When hexagonal MoTiS2Se2 (P-6m2) is calculated with rev-vdW-DF2, the volume per atom is 19.6 Å3/atom.
We ran r2SCAN on Ta4Rh (I4/m) (+1.5% biaxial strain in the (001) plane) and found that its lattice strain Δd/d0 of the (001) planes is -1.609 %.
We ran PBEsol on monoclinic Hf2CoAl4 (Cm) (with the lattice vectors of Ti2CoAl4) and found that its density of states within about 0.2 eV of the Fermi energy is 0.634 states/eV per atom.
When BaMgSeSO8 (R3) (at 7.5 GPa) is calculated with HSE06, the volume per atom is 12.0 Å3/atom.